Calculated properties

We ran harmonic transition-state theory on r²SCAN+rVV10//rev-vdW-DF2 on Ru(C2H5)(CO)2* → Ru(CO)2* + C2H5* on Ru(0001) (remark: the same calculation in rev-vdW-DF2 missed its lab check on barriers; a ligand is bound by another atom than usual) and found that its log10 of the backward rate constant in site⁻¹ s⁻¹ at 300 °C and unit coverages is 4.7.
When the reaction NH* → H* + N* on Sc/Si-terminated ScSi(010) (axes c < a < b) is calculated with harmonic transition-state theory on r²SCAN+rVV10//rev-vdW-DF2 (remark: the same calculation in rev-vdW-DF2 missed its lab check on barriers), the log10 of the backward rate constant in site⁻¹ s⁻¹ at 300 °C and unit coverages is 1.1.
When dissociation of adsorbed Ir(cyclo[CCHCHCHCH])(C2H4)2 into Ir(C2H4)2* and cyclo[CCHCHCHCH]* on Ir(100) is calculated with harmonic transition-state theory on rev-vdW-DF2 (remark: this method missed its lab check on barriers; a bond is so stretched that an adsorbate may be little more than its pieces), the log10 of the backward rate constant in site⁻¹ s⁻¹ at 300 °C and unit coverages is 7.5.
When the reaction SiH3Cl* → SiH2Cl* + H* on Si-terminated tetragonal MoSi2(112) precovered with 5.6 I per nm² (1.24 nm² cell) is calculated with harmonic transition-state theory on r²SCAN+rVV10//rev-vdW-DF2 (remark: the same calculation in rev-vdW-DF2 missed its lab check on clean surfaces' barriers; the surface itself rearranges; the layer rearranges into a higher form than its reference, and a lower one may exist; an adsorbed state may be short-lived; the search may have missed a lower arrangement of the layer), the log10 of the backward rate constant in site⁻¹ s⁻¹ at 300 °C and unit coverages is 2.7.
We ran harmonic transition-state theory on optB88-vdW//rev-vdW-DF2 on SiHCl3* → SiHCl2* + Cl* on Br-precovered, Si-terminated TaSi2(10-12) (7.9 Br/nm²) (slab cell with a surface area of 1.53 nm²) (remark: the same calculation in rev-vdW-DF2 missed its lab check on clean surfaces' barriers; the surface itself rearranges; the layer rearranges into a lower form than its reference; the layer rearranges into a higher form than its reference, and a lower one may exist; the layer has a lower arrangement that the search missed; may include a further rebuilding of the surface; only an estimate, as no saddle converged) and found that its log10 of the backward rate constant in site⁻¹ s⁻¹ at 300 °C and unit coverages is 1.0.